crystal	system	theory	remark	result
a shorted capacitor of wurtzite Al0.67Sc0.33N (0001) between Mo(110) electrodes	8 cation planes thick, ordered alloy with zigzag chains of the rarer cation, bcc Mo strained to fit the film, abrupt single-domain model, with Nb in place of the metal of the electrode's first plane at its top interface	r²SCAN+rVV10	not checked against measurements	ΦBn(P↑) − ΦBn(P↓), averaged over both interfaces 0.14 eV; energy difference between the two polarisation directions (upward minus downward) 0.44 J/m2; voltage on the top electrode that equalizes the depths of the two ferroelectric wells, to first order -0.20 V
a shorted capacitor of polar (Pca21) Hf0.5Zr0.5O2 (001) between W(110) electrodes	8 cation planes thick, ordered alloy, bcc W strained to fit the film, abrupt single-domain model, polarization counted from cubic fluorite, with Mg in place of all the outermost cations and 1 O removed for each outermost cation at its top interface	PBEsol on r²SCAN+rVV10 geometries	not checked against measurements	ΦBn(P↑) − ΦBn(P↓), averaged over both interfaces -0.30 eV; energy difference between the two polarisation directions (upward minus downward) -0.28 J/m2
a shorted capacitor of wurtzite Al0.67Sc0.33N (0001) between Pt(111) electrodes	8 cation planes thick, ordered alloy with zigzag chains of the rarer cation, fcc Pt strained to fit the film, abrupt single-domain model, with 1 N removed and 1 O added for each outermost cation at its top interface	PBEsol on r²SCAN+rVV10 geometries	not checked against measurements; a band edge is near the Fermi level in r2SCAN+rVV10, so carriers may spill into the film	ΦBn(P↑) − ΦBn(P↓), averaged over both interfaces -1.17 eV
metal-ferroelectric-metal stack of (001)-oriented P4mm PbZr₀.₅Ti₀.₅O₃ and Cr(001) electrodes at zero bias	16 cation planes thick, ending in (Zr,Ti)O2 below and PbO above, ordered alloy, bcc Cr strained to fit the film, abrupt single-domain model	LDA on r²SCAN+rVV10 geometries	not checked against measurements; sensitive to spin; a band edge may be pinned at the Fermi level; carriers spilled into the film in r2SCAN+rVV10, so barriers and fields reflect a pinned band edge, not the interface; electrons in the film probably pin an interface's barrier	ΦBn(P↑) − ΦBn(P↓), averaged over both interfaces 0.24 eV